DFT results

| compound | space group | system | method | result |
|---|---|---|---|---|
| AlCoSi | F-43m, No. 216 | - | r2SCAN meta-GGA | shear modulus 61 GPa; Young's modulus 163 GPa |
| SnIrU | P-62m, No. 189 | - | r2SCAN+rVV10 | shear modulus 51 GPa; Young's modulus 138 GPa |
| Sc2Te | C2/m, No. 12 | - | r2SCAN+rVV10 | cell volume per atom 23.8 Å³/atom |
| NbTaC2 | R-3m, No. 166 | germanium dissolved at low concentration | r2SCAN meta-GGA | E_sol(Ge_Nb) 3.44 eV; E_sol(Ge_Nb) at the solubility limit 3.44 eV; ΔV per Ge-for-Nb substitution 0.0 Å3 |